{"formula": "Hf6RuSb2", "sg": "P-62m", "xc": "DFT-r2SCAN", "mass density [g/cm^3]": 12.45, "formation energy ΔEcp relative to the most competing phases [meV atom⁻¹]": 15, "atomisation energy per atom [eV per atom]": 6.05, "N(EF) [per eV per atom]": 0.64}